Computed values

1. CaAl4 [I4/mmm]: r²SCAN field gradient Vzz (Ca) 0.80 ×10²¹ V/m², field gradient's asymmetry (Ca) 0.00, quadrupole coupling size (Ca) 0.790 MHz, highest NQR line (Ca) 0.169 MHz
2. tetragonal Ni2Pt3Ag intermetallic [P4/mmm]: r²SCAN field gradient Vzz (Ni) 3.21 ×10²¹ V/m², field gradient's asymmetry (Ni) 0.00, quadrupole coupling size (Ni) 12.6 MHz, highest NQR line (Ni) 6.29 MHz, field gradient Vzz (Ag) -2.60 ×10²¹ V/m², field gradient's asymmetry (Ag) 0.00
3. tetragonal ordered Mg0.5Cd0.5SnP2 [I-4]: r²SCAN+rVV10 field gradient Vzz (Mg) 0.43 ×10²¹ V/m², field gradient's asymmetry (Mg) 0.00, quadrupole coupling size (Mg) 2.06 MHz, highest NQR line (Mg) 0.618 MHz, field gradient Vzz (Cd) 1.84 ×10²¹ V/m², field gradient's asymmetry (Cd) 0.00
4. orthorhombic PbDyCuSe3 (lead dysprosium copper selenide) [Pnma]: r²SCAN field gradient Vzz (Pb) -6.28 ×10²¹ V/m², field gradient's asymmetry (Pb) 0.13, field gradient Vzz (Cu) -1.32 ×10²¹ V/m², field gradient's asymmetry (Cu) 0.23, quadrupole coupling size (Cu) 7.00 MHz, highest NQR line (Cu) 3.53 MHz
5. monoclinic C5H6AgNO3 [P2_1/c]: r²SCAN+rVV10 field gradient Vzz (Ag) -12.4 ×10²¹ V/m², field gradient's asymmetry (Ag) 0.82, field gradient Vzz (N) -7.22 ×10²¹ V/m², field gradient's asymmetry (N) 0.27, quadrupole coupling size (N) 3.57 MHz, highest NQR line (N) 2.92 MHz
6. triclinic AgMn(PO4)2 [P-1]: r²SCAN+U field gradient Vzz (P) -1.08 ×10²¹ V/m², field gradient's asymmetry (P) 0.66
7. orthorhombic Ba2PdBi3 intermetallic [Pmm2]: r²SCAN+rVV10 field gradient Vzz (Pd) -8.32 ×10²¹ V/m², field gradient's asymmetry (Pd) 0.55, quadrupole coupling size (Pd) 133 MHz, highest NQR line (Pd) 37.9 MHz
8. tetragonal Ti2PtZn intermetallic [I4/mmm]: r²SCAN field gradient Vzz (Ti) 1.26 ×10²¹ V/m², field gradient's asymmetry (Ti) 0.00, quadrupole coupling size (Ti) 7.53 MHz, highest NQR line (Ti) 1.61 MHz, field gradient Vzz (Zn) -3.95 ×10²¹ V/m², field gradient's asymmetry (Zn) 0.00